Calculated properties

Calculations on the reaction W(CO)6 → W(CO)5* + CO (neutral ligand's displacement) on low-cristobalite SiO2(101) with 4.9 single silanol groups per square nanometre (lateral cell area of 1.63 nm²) with transition-state theory on RPBE//r²SCAN+rVV10 (remark: not checked against measurements) yield a decadic logarithm of the rate per available site in 1/s, from the gas phase over the barrier, at 1 Torr and 100 °C of -22.9, a decadic logarithm of the rate per available site in 1/s, from the gas phase over the barrier, at 1 Torr and 200 °C of -17.9, a decadic logarithm of the rate per available site in 1/s, from the gas phase over the barrier, at 1 Torr and 300 °C of -14.6 and a decadic logarithm of the rate per available site in 1/s, from the gas phase over the barrier, at 1 Torr and 400 °C of -12.2.
With PBEsol + a Boltzmann size-effect model, we obtain for YCu2Si2 [I4/mmm] (single-crystalline, specularity parameter p = 0, average over crystal orientations) (remark: not checked against measurements; its bulk resistivity comes from a calculation that missed its lab check) a square-wire resistivity at 295 K and 5 nm linewidth of 39.0 μΩ cm, a square-wire resistivity at 295 K and 10 nm linewidth of 24.1 μΩ cm, a square-wire resistivity at 295 K and 20 nm linewidth of 16.5 μΩ cm and a square-wire resistivity at 295 K and 50 nm linewidth of 11.9 μΩ cm.
With r²SCAN+rVV10, we obtain for 1,2-ethanedithiol adsorbed on clean Ru(0001) (slab cell with a surface area of 1.01 nm²) a closest approach of the molecule's S to any surface Ru atom of 2.27 Å, a percentage elongation of the most stretched C-S bond of the adsorbate of 4 % and a total Bader charge of the adsorbed molecule of -0.10 e.
Calculations on an O atom (bonded to 3 In and 1 Ga; 2.61 Å from the defect) at interstitial H (charge -1; as H on metal; nearest metals In at 1.9 Å, In at 1.9 Å, Ga at 2.5 Å, Ga at 2.6 Å and In at 3.2 Å) in a-InGaO (In:Ga = 2:1) with DFT (r2SCAN) (remark: not checked against measurements; a learned potential made the glass; usually not the lowest form at this charge; includes a lasting rearrangement of the glass; without the cell's charged background, about 0.2 eV higher per unit of positive charge; with the core hole its sign may differ) yield an initial-state O 1s core-level binding energy shift relative to the O average in the defect-free film of -0.35 eV and an initial-state O 1s core-level binding energy shift relative to the same atom in the defect-free structure of -0.20 eV.
With DFT (r2SCAN), we obtain for Zn-doped rocksalt Al0.67Sc0.33N with 6.25% cation substitution and charge-compensating vacancies on 2.08% of the nitrogen sites (fully relaxed, single Al29Sc16Zn3N47 SQS) (remark: the same calculation in r2SCAN+rVV10 missed its lab check) a ΔE relative to wurtzite of 143.6 meV per formula unit.
With DFT (r2SCAN), we obtain for an O atom (bonded to 3 In and 1 Zn; 3.07 Å from the defect) at an O vacancy (charge 0; the missing O was bonded to 3 In; nearest metals In at 1.4 Å, In at 2.1 Å, In at 2.4 Å, In at 3.3 Å and In at 3.3 Å) in a-InZnO (In:Zn = 2:1) (remark: such values missed their lab check; a learned potential made the glass) a nuclear quadrupole coupling constant C_Q of ¹⁷O of -2.14 MHz and an EFG tensor asymmetry of 0.68.
Calculations on dissociative electron ionisation of an isolated MgHCl molecule giving neutral MgCl, H⁺ and 2 outgoing electrons with B2GP-PLYP-D3(BJ)//ωB97X-D3(BJ) (remark: not checked against measurements) yield a minimum energy thermochemically required for the reaction at 0 K of 16.40 eV.
With rev-vdW-DF2, we obtain for CHCCCH on Mo(110) a nearest surface Mo distance from adsorbate C of 2.19 Å, a C-H bond length of the adsorbed species of 1.10 Å and a length of the longest C-C bond within the adsorbed species of 1.43 Å.
With optB88-vdW//rev-vdW-DF2, we obtain for SiH3F* dissociation to SiH3* + F* at the (111) surface of iridium (remark: the same calculation in rev-vdW-DF2 missed its lab check; it probably has a faster way to split; only an estimate, as no saddle converged; a reactant or product has no intact minimum) an energy of the activated complex relative to the reactant in the gas phase of 0.06 eV.
With RPBE + harmonic transition-state theory on rescaled rev-vdW-DF2 geometries and vibrations, we obtain for inward diffusion of C at the Si-terminated IrSi(011) surface (axes b < a < c, 1.3 C atoms/nm², from its most stable site on the surface to that up to 2.15 Å deep) (remark: not checked against measurements) a decadic logarithm of the 200 °C rate coefficient in s⁻¹ of -3.2, a decadic logarithm of the 300 °C rate coefficient in s⁻¹ of -0.4 and a decadic logarithm of the 400 °C rate coefficient in s⁻¹ of 1.6.
With HSE06 on r²SCAN+rVV10 geometries, we obtain for w-ZnO with a 180° domain wall on (10-10) ((10-10) inversion domain boundary, IDB* structure, εxx = εyy = -4% with z ∥ c) (remark: not checked against measurements; small changes of the gap are unreliable) a calculated bandgap energy (of a single domain, on the supercell's k-mesh) of 2.48 eV, a calculated bandgap energy (with the walls, on the supercell's k-mesh) of 2.48 eV, a valence band maximum relative to that of a single domain of 0.06 eV and a conduction band offset relative to a single domain of 0.06 eV.
Calculations on Zr on In's site in ZnInGaO4 [R3m] (in the growth that favours it most, with chemical potentials relative to the elements of -5.1 eV for Zr and -0.02 eV for In) with r²SCAN with HSE06 band edges (remark: not checked against measurements) yield a formation energy E_f of the defect with charge +1 for a Fermi level at the top of the valence band of -2.27 eV and a defect formation enthalpy with the Fermi energy at midgap of -0.76 eV.